First-principles data

Calculations on NbSbI in P3m1 with PBE+D3(BJ) yield a density of 7.470 g/cm³, a mean distance to the nearest neighbour of 2.811 Å, a lattice constant a of 3.623 Å, a lattice constant c of 6.679 Å and a mean distance from the Sb site to its 3 nearest neighbours of 2.807 Å.

Calculations on TaTiN2 in P-6 with PET-OMAD-S (machine-learned potential) yield a volume of 10.8 Å³/atom.

Calculations on SnCdZn2O4 in Pm with HSE06@PBE yield a calculated smallest direct gap of 1.867 eV.

Calculations on LiMg14Sn in Amm2 with LAK yield a density of states within about 0.4 eV of the Fermi level of 0.338 states/eV per atom.

Calculations on In2GaSb3 in Pm (+3% uniaxial strain parallel to [001]) with DFT-PBE yield a volume of 34.9 Å³/atom.

With DFT-PBE, we obtain for CsKAgLaCl6 in F-43m a formation energy of -1.86 eV/atom.

With DFT-PBE, we obtain for W4Hf3Si5 in Cm (-1.5% (001) biaxial strain) a longest distance from Hf to its first shell of neighbours of 3.516 Å and a strain normal to the (001) plane of 1.203 %.

With revPBE, we obtain for TiSiO4 in Cmmm (remark: doubtful: it includes the strain energy of another functional's geometry) a formation energy of -2.58 eV/atom.